Simulation summary

crystal	space group	system	functional	ionization potential (IP) [eV]
C2 In1 V1	R3m	(112̄0) facet, film thickness 8.5 Å	revPBE	3.92